First-principles data

Sr₂La₄Sn₃O₂ (I4/mmm, No. 139)
functional: HSE06
theoretical E_gap (HOMO-LUMO): 0.000 eV